Computed values

DFT-PBE run on ordered W0.5Mo0.5O3 (P4/mmm, No. 123), 5 GPa finished: density of states within about 0.2 eV of the Fermi level = 0.113 states/eV per atom
DFT-PBE run on Fe2Ba2OS2F2 (I4/mmm, No. 139) (remark: doubtful: the average over energy may be far from the value at the Fermi level itself, and can even change the other way) finished: density of states within about 0.2 eV of the Fermi level = 0.316 states/eV per atom, spin polarisation near the Fermi level = -50.78 %
r²SCAN+rVV10 run on WZrSi2 (Pmmm, No. 47), 3 GPa finished: density of states within about 0.2 eV of the Fermi level = 0.510 states/eV per atom, mean Fermi velocity = 5.859 10⁵ m/s
DFT-r2SCAN run on Sn2NiCu5 (Pmm2, No. 25), uniaxial [001] strain of -1.2% finished: density of states within about 0.2 eV of the Fermi level = 0.333 states/eV per atom, uniaxial stress, positive in tension = -1.087 GPa
DFT-PBEsol run on PtWS4 (P-6m2, No. 187), (0001) biaxial strain, ε = -2% finished: density of states within about 0.2 eV of the Fermi level = 0.571 states/eV per atom
DFT-PBE run on CuIn (Pm-3m, No. 221) finished: density of states within about 0.2 eV of the Fermi level = 0.401 states/eV per atom, mean Fermi velocity = 10.79 10⁵ m/s
DFT-PBEsol run on GaCuBaP2 (I-4m2, No. 119), uniaxial [100] strain of -1% (remark: doubtful) finished: density of states within about 0.2 eV of the Fermi level = 0.109 states/eV per atom, uniaxial stress, positive in tension = -1.226 GPa
DFT-PBEsol run on S (C2/m) (remark: doubtful: the k-mesh, or the interpolation on it, may be too coarse) finished: density of states within about 0.2 eV of the Fermi level = 0.170 states/eV per atom, mean Fermi velocity = 5.798 10⁵ m/s
DFT-PBE run on CuNi (P-6m2, No. 187) (remark: doubtful) finished: density of states within about 0.2 eV of the Fermi level = 1.241 states/eV per atom
rev-vdW-DF2 run on MoZrSeSTe2 (P3m1, No. 156), cell parameters taken from WMoSeSTe2 finished: density of states within about 0.2 eV of the Fermi level = 0.599 states/eV per atom
SCAN run on rock-salt TiN (Fm-3m), +3.6% biaxial strain in the (001) plane finished: density of states within about 0.2 eV of the Fermi level = 0.443 states/eV per atom, mean Fermi velocity = 6.866 10⁵ m/s, energy relative to the unstrained cell = 46.92 meV/atom, mean in-plane stress, positive in tension = 18.89 GPa
SCAN run on TiV2NbSi4 (Pmm2) finished: density of states within about 0.2 eV of the Fermi level = 0.511 states/eV per atom